crystal	case	theory	remark	defect formation energy at the lowest-energy site, q = 0 [eV]
a-In2O3 containing one V_O	180-atom sample no. 6, Fermi level at the conduction band minimum, against ½O2	HISS	a learned potential made the glass; not checked against measurements	2.87